First-principles data

hydroxylated monoclinic HfO2(-111), with 2.3 terminal OH and 2.3 bridging OH per nm², surface Hf atom (bonded to 6 O, and to N of the adsorbate; 1.5 Å below the adsorbate-free surface's top heavy atom) beside intact adsorbed SiH(NMe2)3, coverage 0.76 per nm² by r²SCAN+rVV10 => shortest Hf-O bond distance 2.07 Å, longest Hf-O bond distance 2.22 Å, length of the Hf-N bond to the adsorbed species 2.53 Å
*BHF → *BH + *F over Rh(211) by RPBE//rev-vdW-DF2 (remark: not checked against measurements) => reaction energy with each species adsorbed separately -0.20 eV
a-SiCN:H with 39 at.% H (modeled as Si36N22C28H54), reaction Si-CH3 + H2 → Si-H + CH4 of one molecule with one Si-CH3 bond, lowest found in a search over such bonds by PBE0-D3(BJ) on r²SCAN+rVV10 geometries (remark: the same calculation in r2SCAN+rVV10 missed its lab check on reaction energies; the glass is a bond-switching model) => reaction energy (relative to the gas-phase molecule and pristine glass, by-product in the gas phase, negative if exothermic) -0.56 eV
single Sn adatom on clean TiN(100) by r²SCAN+rVV10 (remark: the program warned about an electronic state) => closest N separation at the diffusion saddle point (lowest-barrier hop) 2.51 Å, height above the topmost atom of the clean surface at the saddle point of the lowest-barrier hop 2.07 Å, QTAIM (Bader) charge at the saddle point of the lowest-barrier hop 0.10 e, adatom spin moment magnitude (Hirshfeld) at the lowest-barrier hopping saddle point 0.00 μ_B
wurtzite-type AlN with lithium substituted on 4.17% and hafnium on 8.33% of the cation sites, stress-free, one quasi-random Al42Hf4Li2N48 cell by r²SCAN+rVV10 => average Born effective charge of N perpendicular to the c axis -2.58 e, Z*_33(N), mean, with axis 3 along c -2.75 e
amorphous InGaZnO4 of low density (5.53 g/cm³), Ga atom (bonded to 4 O at 1.82 to 1.93 Å), defect-free, quenched sample 8 by r²SCAN with semicore states (remark: such values missed their lab check; a learned potential made the glass; the sign means little, as η is near 1) => ⁷¹Ga NMR quadrupolar coupling parameter C_Q 24.5 MHz
gas-phase dissociative ionization e⁻ + AlMe2(CH2SiMe3) → AlMe2⁺ + CH2SiMe3 + 2 e⁻ by PBE0-D3(BJ)//ωB97X-D3(BJ) (remark: not checked against measurements) => thermochemical threshold at 0 K 9.66 eV
In2PdSr (Cmcm, no. 63), r2SCAN structure, axes a < c < b by HSE06 + Boltzmann transport with a constant relaxation time (remark: the same calculation in r2SCAN missed its lab check on Hall coefficients for a constant mean free path) => weak-field ordinary Hall coefficient at 295 K with the magnetic field along the a axis -0.938 ×10⁻¹⁰ m³/C, 295 K ordinary Hall coeff. (low field, B along b, − for electrons, + for holes) 6.05 ×10⁻¹⁰ m³/C, low-field ordinary Hall coefficient R_H at 295 K for B ∥ c 2.60 ×10⁻¹⁰ m³/C, low-field ordinary Hall constant at 295 K, averaged over field directions (positive if hole-like) 2.57 ×10⁻¹⁰ m³/C
[Ce(HO2)(H2O)7]3+ (solvent: water), capped square antiprismatic, singlet, ligand bound by 1 O and 1 OH, protonated at coordinated O; ligand, in any protonation state: peroxide by B3LYP-D4/C-PCM with 12 explicit outer waters => mean length of the bonds between Ce and ligand O 2.181 Å, mean bond length from Ce to the ligand's OH 2.508 Å, average Ce–OH₂ bond length 2.477 Å, number of solute–outer water hydrogen bonds with the solute as donor 13, number of hydrogen bonds accepted from outer-sphere water molecules 1
elementary step MoO(NH2)Cl2* → MoO(NH)Cl2* + H* on β-Mo2N(001) (Mo/N termination) by harmonic transition-state theory on rev-vdW-DF2 (remark: this method missed its lab check on barriers) => log10 k_f(200 °C) in s⁻¹ 0.5, log10 k_f(300 °C) in s⁻¹ 2.7, log10 k_f(400 °C) in s⁻¹ 4.3, log10 of the reverse rate constant in s⁻¹ at 300 °C, per site at unit coverages 1.9
gas-phase EI fragmentation OsS3 + e⁻ → [OsS2]⁺ + S + 2e⁻ by CCSD(T)//ωB97X-D3(BJ) (remark: not checked against measurements; some of this molecule's thresholds have a large triples correction; spin-contaminated) => thermochemical threshold at 0 K 13.46 eV
gas-phase oxidative addition of SiH4 to Mo(CO)5 to form MoH(SiH3)(CO)5 by transition-state theory with Eckart tunneling on ωB97M-V//ωB97X-D3(BJ) (remark: this method missed its lab check on rates; a far lower saddle may exist; may be far slower at low pressure) => log10 of the high-pressure-limit rate constant (cm³ molecule⁻¹ s⁻¹) at 100 °C -15.7, log10 of the high-pressure-limit rate constant (cm³ molecule⁻¹ s⁻¹) at 200 °C -15.1, log10 of the high-pressure-limit rate constant (cm³ molecule⁻¹ s⁻¹) at 300 °C -14.6, log10 of the high-pressure-limit rate constant (cm³ molecule⁻¹ s⁻¹) at 400 °C -14.2